Computed values

At the PBE0-D3(BJ)/SMD//B3LYP-D4 level, the GeH2(OH)-TeGeH3 + Br2 reaction in water (Ge–Te bond oxidation, cluster model of GeTe) (3 additional explicit water molecules, 1 M etchant, stepwise oxidation) (remark: this method missed its lab check; in ωB97M-V/SMD it lies below a neighboring minimum, so is no barrier from that side) shows a Gibbs free energy of the first transition state (Te-Br bond formation) relative to the separated reactants at 25 °C of 23.0 kJ/mol.
According to PBE0-D3(BJ)/SMD//B3LYP-D4, HBr-mediated In–N bond scission in the InN model cluster InCl2(H2O)-NH2 in water (1 M pre-complexed etchant, +3 explicit H2O, new metal-ligand bond forms first) (remark: this method missed its lab check; the vibrations don't confirm a saddle; includes the metal's uptake of water; the metal may hold too few waters) has a Gibbs free energy of the first transition state (In-Br bond formation) relative to the separated reactants at 25 °C of -22.8 kJ/mol.
According to ωB97M-V/C-PCM//B3LYP-D4, the aqueous GeF3-OGe(OH)3 + F⁻ reaction (Ge–O cleavage, GeO2 cluster model) (3 extra explicit H2O, [etchant] = 1 M, associative pathway) (remark: this method missed its lab check; no saddle was found, so a constrained structure stands in for it; in ωB97M-V/SMD it lies below a neighboring minimum, so is no barrier from that side) has a Gibbs free energy of the first transition state (Ge-F bond formation) relative to the separated reactants at 25 °C of 4.4 kJ/mol.
According to ωB97M-V/C-PCM//B3LYP-D4, the aqueous cleavage of the Ge-O bond of Ge(OH)3-OSiH3 (a cluster model of SiGe's oxide) by HBr (3 further explicit waters, etchant at 1 mol/L, its parts already together, associative path) (remark: this method missed its lab check; in ωB97M-V/SMD it lies below a neighboring minimum, so is no barrier from that side) has a relative Gibbs free energy of TS1 (Ge-Br bond forming and 2 H transfers, 25 °C, separated reactants set to zero) of 33.6 kJ/mol.